First-principles data

| crystal | space group | system | lab value | theory | result |
|---|---|---|---|---|---|
| TiTaMo6 | P4/mmm | at 1.5 GPa | - | GGA-PBE | mean atomic volume 15.9 Å³ per atom |
| Al5GaP3As3 | Cm | - | - | PET-MAD-S 1.6 (machine-learned potential) | elastic Debye temperature θ_D 427.0 K |
| α-GeTe | R3m | - | optical gap = 0.8 eV (crystalline, approximate absorption edge, probably Burstein-shifted above the true gap) | rev-vdW-DF2 | theoretical band gap 0.58 eV |
| ZrCdO3 | Pm-3m | on the lattice of CaZrO3 | - | LAK | N(E) within ~0.2 eV of E_F 0.195 states/eV per atom |